[PET-MAD-S 1.6 (machine-learned potential)] trigonal Ge1 Se1 Sn2 Te2 (space group No. 156), under biaxial strain of -1% in the (0001) plane: volume = 30 Å³/atom
[r²SCAN+D3(BJ)] trigonal Pt1 S1 Se1 (space group No. 156), P = 6 GPa: change in volume = -11.61 %
[DFT-PBEsol] monoclinic Ba1 Cs2 Pb2 Te4 (space group No. 12), under +3.6% shear between [001] and [010]: electron effective mass = 0.25 m_e
[DFT (r2SCAN)] Ta5AlC2 (space group P-6m2): density of states within about 0.2 eV of the Fermi level = 0.515 states/eV per atom
[SevenNet-0 (machine-learned potential)] Mn3PtNi4 (space group I4/mmm) (remark: doubtful: it relaxed to a cell whose proportions differ from the given one's by over 8%): volume = 13 Å³/atom
[PET-MAD-S 1.6+D3(BJ) (machine-learned potential)] trigonal Br3 F1 H2 Y2 (space group No. 156): volume = 19 Å³/atom
[hybrid DFT (HSE06)] Hf4N2O5 (space group I4cm): volume = 12 Å³/atom
[SCAN] tetragonal Ag1 Al1 Ge1 O4 (space group No. 82): electron effective mass = 0.52 m_e
[DFT-PBEsol] tetragonal Br1 Cl14 P3 (space group No. 87), [110] axis strained uniaxially by -3%: volume = 26 Å³/atom
[SevenNet-l3i5 (machine-learned potential)] orthorhombic Cr1 Pt1 (space group No. 51), under biaxial strain of -3% in the (001) plane: volume = 13 Å³/atom
[DFT-PBEsol] monoclinic ordered BaSi0.25Ge0.75 (space group No. 8), [010] axis strained uniaxially by +0.8%: density of states within about 0.2 eV of the Fermi level = 0.349 states/eV per atom, energy relative to the unstrained cell = 0.357 meV/atom, uniaxial stress, positive in tension = 0.464 GPa
[GFN1-xTB (tight binding)] orthorhombic ordered PbS0.2Te0.4Se0.4 (space group No. 44), [010] axis strained uniaxially by +0.5%: volume = 27 Å³/atom
[MS-B86bl] tetragonal Al3 Ni4 Pd1 (space group No. 123): density of states within about 0.2 eV of the Fermi level = 0.462 states/eV per atom
[DFT (r2SCAN)] monoclinic Au4 Hf2 Pd3 (space group No. 12), [010] axis strained uniaxially by +2.4%: density of states within about 0.2 eV of the Fermi level = 0.321 states/eV per atom, energy relative to the unstrained cell = 3.175 meV/atom, uniaxial stress, positive in tension = 2.479 GPa
[rev-vdW-DF2] monoclinic gold(III) chloride (AuCl3) (space group No. 14): electron effective mass = 1.77 m_e
[r²SCAN+D3(BJ)] trigonal Nb3 S5 Te1 (space group No. 157), in the Zr3TeS5 lattice: mean distance to the nearest neighbour = 2.485 Å, mean distance from the Nb site to its 6 nearest neighbours = 2.593 Å